First-principles data

Task: estimate the r²SCAN result for a (11-20)-oriented Rh2CoAl surface (P3m1, No. 156) (film thickness 8.0 Å).
Answer: work function 4.4 eV

Q: What does GGA-PBEsol give for a (100)-oriented SrZn2Sn2 surface (P2_1/m, No. 11) (film thickness 9.4 Å) (remark: doubtful)?
A: The work function is 3.7 eV.

Q: What does HSE06+D3(BJ) give for a nanosheet of 2H-niobium ditelluride (P6_3/mmc, No. 194) (number of layers: 2)?
A: The work function is 5.3 eV.

Task: estimate the r²SCAN result for the (101) surface of HfTa4Si3 (I4/mcm) (6.8 Å film).
Answer: work function 4.0 eV

Q: What does N12 give for a (100)-oriented Rh3NiB2 surface (C2/m, No. 12) (film thickness 16.4 Å)?
A: The work function is 4.5 eV.

Q: What does LDA give for a nanosheet of TaSn3S8 (C2/m, No. 12) (number of layers: 2)?
A: The work function is 5.8 eV.

Task: estimate the rev-vdW-DF2 result for a (100)-oriented CuIn2AsS2 surface (I-4m2, No. 119) (film thickness 6.1 Å) (remark: doubtful).
Answer: work function 4.7 eV

Task: estimate the GGA-PBEsol result for a (110)-oriented La5SnTe4 surface (I4/m, No. 87) (film thickness 14.4 Å).
Answer: work function 2.8 eV

Task: estimate the vdW-DF3-opt1 result for the (010) surface of La2PdGe2 (C2/m) (6.6 Å film).
Answer: work function 3.6 eV

Task: estimate the HSE result for a (010)-oriented Sc6SiSe3S2 surface (C2/m, No. 12) (film thickness 5.6 Å).
Answer: work function 2.8 eV

Q: What does r2SCAN+SOC give for a (010)-oriented Ir2Rh3 surface (P2_1/m, No. 11) (film thickness 5.7 Å)?
A: The work function is 5.1 eV.

Q: What does GGA-PBEsol give for the (001) surface of Cu2InSn (Pmmn) (14.3 Å film)?
A: The work function is 4.0 eV.

Q: What does r²SCAN give for the (110) surface of ScRu2Bi (Fm-3m) (9.1 Å film)?
A: The work function is 4.0 eV.

Task: estimate the HISS result for a (110)-oriented CaScHf2N4 surface (Imma, No. 74) (film thickness 11.4 Å) (remark: doubtful).
Answer: work function 1.5 eV

Task: estimate the LDA result for a (100)-oriented film of HfPtPd2 (t_film ≈ 10 Å, surface ∥ parent {110}_tet, Ag replacing the outermost Pd).
Answer: work function 4.5 eV

Task: estimate the r2SCAN+rVV10 result for a (110)-oriented Fe3Ge surface (Fm-3m, No. 225) (film thickness 8.0 Å).
Answer: work function 4.7 eV

Task: estimate the r²SCAN result for the (11-20) surface of HfNiP (P63/mmc) (5.5 Å film).
Answer: work function 4.3 eV

Q: What does r²SCAN give for the (101) surface of U2BiN2 (I4/mmm) (7.4 Å film) (remark: doubtful: the smearing may have much effect on the result)?
A: The work function is 2.7 eV.

Q: What does GGA-PBEsol give for a (100)-oriented Sc2ZrO surface (Cmmm, No. 65) (film thickness 4.8 Å)?
A: The work function is 3.4 eV.

Task: estimate the GGA-PBEsol result for a (101)-oriented D1a MoNi4 surface (film thickness 6.0 Å).
Answer: work function 4.9 eV

Task: estimate the GGA-PBEsol result for a (100)-oriented Ta3As surface (I-4, No. 82) (film thickness 12.9 Å).
Answer: work function 3.8 eV

Q: What does HSE give for a (100)-oriented film of TiGeO4 (≈9-Å-thick layer with the outermost Ti substituted by Nb, indices in the ordered crystal's lattice basis) (remark: doubtful)?
A: The work function is 4.3 eV.

Q: What does HSE12s+SOC give for the (001) surface of TaCuGe (Pnma) (7.4 Å film)?
A: The work function is 4.3 eV.

Task: estimate the GGA-PBEsol result for a (001)-oriented Zr6NbRh5 surface (Immm, No. 71) (film thickness 20.6 Å).
Answer: work function 4.1 eV